DFT results

Calculations on rhombohedral Sn<sub>3</sub>(PO<sub>4</sub>)F<sub>3</sub> in R3 with DFT-r2SCAN yield a mass density of 4.41 g/cm3, an energy above the lowest-energy combination of other phases of -9 meV/atom and a cohesive energy per atom of 4.64 eV/atom.